Simulation summary

compound  method  remark  log10 kf(200 °C) in s⁻¹  log10 kf(300 °C) in s⁻¹  log10 kf(400 °C) in s⁻¹  log10 of the site-normalized backward rate constant in s⁻¹ at unit coverages, 300 °C  log10 of the reaction probability per gas-surface collision at 300 °C
bond scission of adsorbed SiH₂(CH₃)₂ that gives SiH(CH₃)₂* and H* on molybdenum (110)  harmonic transition-state theory on RPBE//rev-vdW-DF2  it probably has a faster way to split  12.7  12.7  12.7  10.4  0.0